Calculated properties

According to DFT (r2SCAN), monoclinic NbP2 (niobium diphosphide) (space group C2/m) (-1% isotropic strain within the (010) plane) has a volume of 15.9 Å³ per atom.
At the r2SCAN+rVV10 level, CoCuAl4O8 (space group F-43m) shows an energy of formation of -2.66 eV per atom.